First-principles data

When an In atom (bonded to 4 O; to 5 O without the defect; 2.89 Å from the defect) at an O vacancy (charge 0; the missing O was bonded to 1 In, 1 Ga and 2 Zn; nearest metals Ga at 1.7 Å, Zn at 1.9 Å, Zn at 2.0 Å, In at 2.9 Å and Ga at 3.2 Å) in amorphous InGaZnO_x (In/Ga/Zn molar ratio 4/2/3) is calculated with LAK on r²SCAN geometries (remark: such values missed their lab check, which had only other elements; a learned potential made the glass), the quadrupole coupling C_Q of ¹¹⁵In is 375 MHz.